Computed values

## Ga2PN (P-4m2)
DFT (r2SCAN) results
energy of mixing from GaN and GaP in the F-43m structure: 257.6 meV/atom

## Si5C (Imm2)
DFT (PBEsol) results
lattice constant a: 3.537 Å
lattice constant b: 10.81 Å
lattice constant c: 5.088 Å

## (010) Si2CGe surface (Cm), 6.9 Å thick
DFT (PBE) results
ionization energy: 5.0 eV

## TaNbAsP (Imm2), substitutional Ti impurity at the Nb site, x_Ti = 11.1%
DFT (LDA) results
density of states within about 0.4 eV of the Fermi level: 0.253 states/eV per atom